| crystal | symmetry | system | functional | remark | result |
|---|---|---|---|---|---|
| gas-phase ion-pair formation e⁻ + GeMeI → GeI⁺ + CH3⁻ + e⁻ | - | - | B2GP-PLYP-D3(BJ)//ωB97X-D3(BJ) | not checked against measurements | thermodynamic threshold (T = 0 K) 9.77 eV |
| Σ9 (111)/(-1-15)[1-10] asymmetric tilt grain boundary in bcc Mo | - | - | PBEsol + Landauer transport | the same calculation in r2SCAN missed its lab check | specific resistance 1.04 fΩ m²; mean probability of electron backscattering into the (111) grain for incidence from that grain 56.5 %; mean probability of electron backscattering into the (-1-15) grain for incidence from that grain 57.1 %; ballistic Landauer conductance per unit area 0.5452 ×10¹⁵ S/m² |
| Co(iPr-dad)2 adsorbed on Al/Co-terminated CoAl(110) | - | iPr-dad: 1,4-diisopropyl-1,4-diazabutadiene | rev-vdW-DF2 | this method missed its lab check on binding energies | Gibbs free energy change on adsorption (harmonic) at 200 °C and 10 Pa -0.27 eV; Gibbs free energy change on adsorption (harmonic) at 300 °C and 10 Pa 0.12 eV; Gibbs free energy change on adsorption (harmonic) at 400 °C and 10 Pa 0.50 eV |
| InP (F-43m) with Ge replacing 1.56% of the In atoms (3.1×10²⁰ cm⁻³) | - | neutral dopants periodically arranged on sites of -43m symmetry, undoped lattice constants from r2SCAN+rVV10 | r2SCAN meta-GGA | not checked against measurements | mean bond distance between the germanium atom and its first neighbours 2.430 Å; magnitude of the Ge off-centring from the lattice site 0.00 Å; ⟨d<sub>NN</sub>⟩ of the replaced atom in the pure host 2.549 Å |
| hexagonal Zr<sub>5</sub>CuBi<sub>3</sub> | P6<sub>3</sub>/mcm | DFT-r2SCAN optimised crystal structure | r2SCAN + SOC | - | ρ₀λ product along a (constant mean free path approximation) 44.2 ×10⁻¹⁶ Ω m²; c-axis ρ₀λ figure of merit in the constant-mean-free-path approximation 13.3 ×10⁻¹⁶ Ω m²; resistivity times electron mean free path (same λ for all states, from the directional mean of the conductivity) 24.9 ×10⁻¹⁶ Ω m² |
| gas-phase dissociative electron attachment e⁻ + InMe2(SH) → InMe2 + SH⁻ | - | - | CCSD(T)//ωB97X-D3(BJ) | not checked against measurements | thermodynamic threshold (T = 0 K) 1.17 eV |
| polar orthorhombic ZrO<sub>2</sub> (space group Pca2_1) with compensating V_O on 3.12% of O sites and Sr on 6.25% of cation sites, the dopants filling adjacent cation planes normal to the b axis in turn | - | σ = 0, Zr<sub>30</sub>Sr<sub>2</sub>O<sub>62</sub> supercell | r2SCAN+rVV10 | not checked against measurements | lattice parameter a 5.291 Å; b lattice parameter 5.068 Å; c-axis length 5.131 Å |
| NH-decorated oxygen vacancy close to the a-SiO<sub>2</sub>/a-InGaZnO<sub>4</sub> interface in model 2 | - | depth in a-InGaZnO<sub>4</sub> = 0.5 Å, relative to interface 1 | HSE06 hybrid DFT | one site in one model; includes a wider rearrangement of the stack; a lower structure may be missing; not checked against measurements | energy gained on binding a free NH radical with the Fermi energy at midgap in amorphous InGaZnO<sub>4</sub> 2.61 eV; binding energy with respect to the gas-phase NH radical (positive when bound) for E<sub>F</sub> at the conduction band edge of amorphous InGaZnO<sub>4</sub> 5.23 eV |
| a-In–Ga–Zn–O with cation ratio In:Ga:Zn = 3:1:1 | - | pristine | r2SCAN meta-GGA | such values missed their lab check; a learned potential made the glass | mean size of the quadrupole coupling C_Q of ⁶⁷Zn (highest of 4 quenched samples) 25.2 MHz; scatter (1σ) of the mean size of the quadrupole coupling C_Q of ⁶⁷Zn (over 4 quenched samples) 2.7 MHz; mean size of the quadrupole coupling C_Q of ⁷¹Ga (mean over 4 quenched samples) 17.4 MHz; mean size of the quadrupole coupling C_Q of ⁷¹Ga (lowest of 4 quenched samples) 15.7 MHz; mean size of the quadrupole coupling C_Q of ⁷¹Ga (highest of 4 quenched samples) 19.9 MHz; scatter (1σ) of the mean size of the quadrupole coupling C_Q of ⁷¹Ga (over 4 quenched samples) 1.8 MHz |
| NMe3 adsorbed on TiN(111), with a full layer of O in the places of the next N, and H on one O in three | - | molecular adsorption, coverage 1.08 nm⁻² | rev-vdW-DF2 | an idealized termination | shortest bond from adsorbate N to surface H 1.17 Å |
| gas-phase reaction [Bi(OSiMe3)3]2 → 2 Bi(OSiMe3)3 | - | - | PBE0-D3(BJ) | not checked against measurements | ΔH_298K of dissociation 99.1 kJ/mol; molar reaction entropy Δ_rS_m at 298 K and 1 bar 237 J/(mol K) |
| hexagonal La2O3 | P-3m1 | Ge on La's site next to interstitial H, in its lowest form at each charge | DD-r2SCAN | not checked against measurements | defect relaxation volume in charge state +2 at E<sub>F</sub> = E<sub>VBM</sub> 3.8 Å³; relaxation volume in charge state +2 with the Fermi level at the conduction band minimum 4.8 Å³; dΔE_f/dε for (001) in-plane biaxial strain (positive in tension), q = +2, ε<sub>F</sub> = 0 at the VBM 211 meV/%; dE_f/dε for uniaxial stress ∥ [100] (ε > 0 in tension, q = +2, E<sub>F</sub> = E<sub>VBM</sub>, min. over orientations) 9 meV/%; maximum strain derivative of the defect formation energy over orientations, uniaxial tension along [100], charge state +2, Fermi level at the VBM 58 meV/% |